First-principles data

In experiments on undoped BaO3Ti (P4mm), the band gap is 3.4 eV (bulk). A Pb atom occupying a Ba lattice site in orthorhombic BaO3Ti (substitution level 1/8) was studied in PBE, where its computed widest gap near the Fermi level equals 2.112 eV and its computed gap between filled and empty levels equals 2.112 eV.
Mg3Cd3SeTe5 (P3m1) was studied in HSE06, where its computed widest gap near the Fermi level equals 1.963 eV and its computed gap between filled and empty levels equals 1.963 eV.
Within PBEsol, BiGa2LaO6 (#146) is found to have a computed widest gap near the Fermi level of 2.818 eV and a computed gap between filled and empty levels of 2.818 eV.
Within HSEsol, Cl substituting for O in Sr2GaVO6 (Fm-3m) (1 in 24) (remark: doubtful) is found to have a computed widest gap near the Fermi level of 2.263 eV.